With HSE06, we obtain for L12 Ni3Si a density of states within about 0.2 eV of the Fermi level of 0.331 states/eV per atom and a mean Fermi velocity of 1.929 10⁵ m/s. Calculations on TaRhRuCu (F-43m) with HSE06 yield a density of states within about 0.2 eV of the Fermi level of 0.515 states/eV per atom, a mean Fermi velocity of 5.227 10⁵ m/s, a shear modulus (Hill average) of 88.00 GPa, a Young's modulus (Hill average) of 236.2 GPa, an elastic constant C11 of 315.3 GPa and an elastic constant C12 of 216.8 GPa. Calculations on Mg4IrPtIn2 (P-6m2) with SCAN+rVV10 yield a density of states within about 0.2 eV of the Fermi level of 0.480 states/eV per atom. With HSE06, we obtain for WTi3C4 (Amm2) a density of states within about 0.2 eV of the Fermi level of 0.308 states/eV per atom. With HSE06, we obtain for VTaCN (P-6m2) a density of states within about 0.2 eV of the Fermi level of 0.421 states/eV per atom and a mean Fermi velocity of 5.733 10⁵ m/s. With r2SCAN, we obtain for Ba2RhPd (R3m) (+2.25% uniaxial strain along [1-100], other dimensions held) a density of states within about 0.2 eV of the Fermi level of 0.572 states/eV per atom, a mean Fermi velocity of 2.931 10⁵ m/s, an energy relative to the unstrained cell of 3.952 meV/atom and a uniaxial stress, positive in tension of 1.425 GPa. Calculations on Hf2Mo (Cmcm) with AM05 yield a density of states within about 0.2 eV of the Fermi level of 1.135 states/eV per atom. With LAK, we obtain for Zr2Ge (I4/mcm) a density of states within about 0.2 eV of the Fermi level of 0.414 states/eV per atom.